Calculated properties

| Compound | Symmetry | Theory | Result |
|---|---|---|---|
| Cs2KAgF6 | Fm-3m | GGA-PBE | largest atomic moment 0.88 μB; magnetisation 0.00 T; lead of parallel spins over the best other order -4 meV per magnetic atom |
| cesium superoxide | Pnma, No. 62 | r²SCAN+U | calculated least direct gap 0.59 eV |
| PbAuO$_2$Br | Cmcm, No. 63 | r²SCANh | volume 21 Å³/atom |
| Li$_5$TiN$_3$ | Imm2, No. 44 | r²SCAN | net moment 0.0 μB/atom |